First-principles data

When the point defect Pt_Nb in Nb (1/32 substitution) is calculated with AM05, the electronic density of states near the Fermi level (within about 0.4 eV) is 1.298 states/eV per atom.

We ran PBEsol on the (100) surface plane of tetragonal TbIrSi3 (I4mm) (8.3 Å thick film) and found that its net spin moment is 1.16 μB/atom.

We ran PBEsol on a neutral N interstitial in Sc3GeN2 (P63/mmc) (36-atom cell) and found that its electronic density of states near the Fermi level (within about 0.4 eV) is 0.218 states/eV per atom.

We ran PET-OMAD-S (machine-learned potential) on monoclinic Na6LaLuAs4 (C2/m) and found that its G_H is 23.99 GPa, its Young's modulus (Voigt–Reuss–Hill average) is 59.74 GPa, its frequency of the highest optical mode at Γ in the computed cell is 250.9 cm^-1, its formation energy referenced to the P-3m1 phases of Na3LaAs2 and Na3LuAs2 is 7.400 meV per atom, its ν_H is 0.245 and its polycrystalline longitudinal sound velocity is 3.936 km s⁻¹.